Computed values

Task: estimate the HSE06 hybrid DFT result for Si on C's site next to interstitial H in 4H-SiC in P63mc (4H polytype, charge 0, spin 1/2, on the hexagonal site of C, about Cs symmetry, nucleus: Si with 3 C at 1.85 to 1.88 Å and 1 Si at 2.19 Å, 3.81 Å from the atom with the most spin) (remark: this charge is never the stable one; the isotropic part lacks core polarization).
Answer: principal ²⁹Si hyperfine value (smallest in size) -116 MHz, principal ²⁹Si hyperfine value (middle in size) -117 MHz and principal ²⁹Si hyperfine value (largest in size) -186 MHz

Q: What does HSE06 hybrid DFT give for the Sn_Si–Zn_Si complex in diamond cubic Si in No. 227 (charge -1, spin 1/2, about C3v symmetry, nucleus: Si with 4 Si at 2.35 to 2.36 Å, 5.99 Å from the atom with the most spin, mean of 3 alike) (remark: the isotropic part lacks core polarization)?
A: The principal ²⁹Si hyperfine value (smallest in size) is -6.51 MHz, the principal ²⁹Si hyperfine value (middle in size) is -6.84 MHz and the principal ²⁹Si hyperfine value (largest in size) is -11.9 MHz.

Q: What does HSE06 hybrid DFT give for Fe on Si's site in beta-Si3N4 in P63/m (charge -1, spin 5/2, about Cs symmetry, nucleus: Si with 4 N at 1.68 to 1.74 Å, 3.07 Å from the atom with the most spin) (remark: the isotropic part lacks core polarization)?
A: The principal ²⁹Si hyperfine value (smallest in size) is -0.55 MHz, the principal ²⁹Si hyperfine value (middle in size) is -0.79 MHz and the principal ²⁹Si hyperfine value (largest in size) is -2.18 MHz.

Q: What does HSE06 hybrid DFT give for the Zr_Si–V_Si complex in alpha-quartz SiO2 in No. 154 (charge -1, spin 1/2, about C1 symmetry, nucleus: Si with 4 O at 1.61 to 1.62 Å, 4.15 Å from the atom with the most spin) (remark: the isotropic part lacks core polarization)?
A: The principal ²⁹Si hyperfine value (smallest in size) is -0.37 MHz, the principal ²⁹Si hyperfine value (middle in size) is -0.39 MHz and the principal ²⁹Si hyperfine value (largest in size) is -1.17 MHz.

Q: What does HSE06 hybrid DFT give for the B_Si–H_i complex in Si2N2O in No. 36 (charge +1, spin 1/2, about C1 symmetry, nucleus: Si with 1 O at 1.61 Å and 3 N at 1.70 to 1.82 Å, 1.82 Å from the atom with the most spin) (remark: the isotropic part lacks core polarization)?
A: The principal ²⁹Si hyperfine value (smallest in size) is 25.3 MHz, the principal ²⁹Si hyperfine value (middle in size) is 25.5 MHz and the principal ²⁹Si hyperfine value (largest in size) is 26.6 MHz.

Task: estimate the HSE06 hybrid DFT result for a V_Si center in zinc-blende SiGe in No. 216 (an ordered alloy, charge -3, spin 1/2, about C2v symmetry, nucleus: Si with 4 Ge at 2.40 to 2.42 Å, 6.32 Å from the atom with the most spin, mean of 2 alike) (remark: the isotropic part lacks core polarization).
Answer: principal ²⁹Si hyperfine value (smallest in size) -9.18 MHz, principal ²⁹Si hyperfine value (middle in size) -9.52 MHz and principal ²⁹Si hyperfine value (largest in size) -15.9 MHz